DFT results

## TaNbMo8 (space group No. 2)
BEEF-vdW results
volume: 16.3 Å³/atom

## Ba3PbTa2O9 (space group No. 164)
HSE06 hybrid DFT results
volume: 15.9 Å³/atom